DFT results

1. CuHg2AlSe4 (I-4): DFT (LDA) volume 24.2 Å³ per atom
2. orthorhombic Ta₃W (Immm): DFT-r2SCAN density of states within about 0.2 eV of the Fermi level 0.881 states/eV per atom, mean Fermi velocity 5.181 10⁵ m/s, Drude plasma energy (mean over directions) 6.926 eV, resistivity times mean free path, ρλ (mean over directions) 6.520 10⁻¹⁶ Ω m²
3. monoclinic Mg₂BrI₃ (Pm), +3% uniaxial strain along [010], other dimensions held: r2SCAN+D3(BJ) (remark: without LO-TO splitting) highest zone-center phonon 266 cm⁻¹
4. cubic SrMg₅ (F4̄3m): DFT-PBEsol volume 26.8 Å³ per atom
5. tetragonal CaMnRhP₂ (I4̄m2), +0.5% uniaxial strain along [100]: PBEsol+DMFT largest lasting moment of a d shell in the paramagnet 0.431 μB, largest instantaneous moment of a d shell 1.972 μB, mass enhancement of the quasiparticles 1.357
6. tetragonal AgNi₂AlO₄ (I4̄2m), -1.2% biaxial strain in the (110) plane: DFT-r2SCAN volume 11.8 Å³ per atom
7. monoclinic Sn₂Bi₂TeS₄ (Cm): DFT (LDA) volume 27.4 Å³ per atom
8. hexagonal ZrTiAs₂ (P6₃mc): SevenNet-l3i5 (machine-learned potential) elastic constant C44 83.96 GPa, Poisson's ratio (Hill average) 0.309, longitudinal speed of sound in a polycrystal 5.256 km/s, transverse speed of sound in a polycrystal 2.766 km/s, elastic Debye temperature 343.8 K
9. chalcopyrite ZnSnAs₂ (I4̄2d), -2.4% uniaxial strain along [001], other dimensions held: DFT-r2SCAN lowest optical phonon at the zone centre (negative if imaginary) 63.30 cm⁻¹
10. YTeBr (Pmmn), -1% biaxial strain in the (001) plane: HSE06+D3 lowest optical phonon at the zone centre (negative if imaginary) 46.10 cm⁻¹
11. trigonal In₇Sn₂ (P3̄1m), +0.8% biaxial strain in the (11-20) plane: DFT-HSE06 lowest optical phonon at the zone centre (negative if imaginary) 29.61 cm⁻¹
12. Ca2AgGa (Fm-3m): OFR2 formation energy -0.34 eV per atom